First-principles data

| compound | symmetry | case | method | remark | electron work function [eV] |
|---|---|---|---|---|---|
| AlCrTaC | - | thin film exposing the (10-10) face, with a thickness of about 8 Å, orientation given in the ordered crystal's own axes | HSE06 | doubtful | 4.27 |
| (110)-oriented Ir3HfSc2 surface | P4/mmm | 8.8-Å-thick slab | vdW-DF-cx | - | 3.77 |
| WRh8 | - | (110) film, about 11 Å thick ({100} on the underlying cubic axes), with Pd for the outermost Rh | LDA | - | 5.12 |
| (11-20)-oriented GaNiTi4N2 surface | P-6m2 | 7.4-Å-thick slab | LDA | - | 3.31 |
| (100)-oriented W4Ta surface | I4/m | 14.2-Å-thick slab | PBEsol | - | 4.47 |
| (100)-oriented WNb2Si2 surface | P4/mbm | 9.8-Å-thick slab | LDA | - | 4.62 |
| V2Ti | - | thin film exposing the (110) face, ~9 Å thick, outermost Ti replaced by Sc | PBEsol | - | 3.91 |
| (100)-oriented Zr2BN surface | Cmcm | 8.3-Å-thick slab | PBEsol | - | 3.64 |
| Ba3Ag2Sn2 | - | (001) film, about 8 Å thick (on the ordered crystal's own axes) | r2SCAN | - | 2.58 |
| (010)-oriented CuNi2 surface | C2/c | 8.6-Å-thick slab | r2SCAN | doubtful | 4.83 |
| (100)-oriented Pt3Ir surface | P4/nmm | 8.2-Å-thick slab | HSEsol | - | 5.45 |
| (001)-oriented Cu5Pt4 surface | I4/mmm | 7.6-Å-thick slab | GAM | - | 4.96 |